DFT results

| crystal | space group | theory | result |
|---|---|---|---|
| In3GaN3Sb | Pm | PET-MAD-S 1.6 (machine-learned potential) | heat of formation 0.09 eV atom⁻¹ |
| monoclinic Ca4ClF7 | Pm | PBEsol | frequency of the lowest Γ-point optical mode (negative values denote imaginary frequencies) 70.04 cm⁻¹; average high-frequency dielectric constant 2.431; directionally averaged long-wavelength refractive index 1.559 |